With r2SCAN+rVV10, we obtain for the ligand transfer F* + Zn(C2H5)2 → C2H5* + ZnF(C2H5), which hands C2H5 to a top Al atom (originally bonded to 3 O and 3 F) on surface-fluorinated α-Al₂O₃(0001), 15.3 F nm⁻² (1.37 nm² surface cell) a bond distance of the new C–Al bond in the final state of 2.05 Å.